Simulation summary

crystal & case & method & remark & E_surf (mean of both faces, relative to the crystal and free O2 at 0 K) [J/m²] & E − E_ref (ref.: bulk monoclinic P21/c with isolated O2 at 0 K) [meV per cation] & parent bulk phase energy with the monoclinic (P21/c) bulk set to zero [meV per cation] & adsorption energy per O atom as peroxide, relative to the bare film and O2 (negative if favorable) [eV] & absolute electrostatic potential energy difference between the vacuum regions on either side of the slab [eV] & Δ(E_vac − E_VBM) relative to the bare film (bulk VBM, mean of the two faces) [eV] \\
\hline
freestanding (001)-oriented tetragonal Hf0.5Zr0.5O2 (P42/nmc) thin film with a thickness of 6 cation layers & planes indexed in a 3.6 × 3.6 × 5.2 Å lattice, alternating hafnium and zirconium planes, oxygen adatoms bound as peroxide at 2 per 26 Å² on each face & HSE06 on r2SCAN+rVV10 geometries & not checked against measurements & 1.94 & 641.8 & 124.3 & 0.514 & 0.00 & 1.30 \\